the gold bismuth sulfide AuBiS2 in R-3m (-0.75% biaxial strain in the (0001) plane) was studied in DSH, where its theoretical energy gap equals 1.64 eV.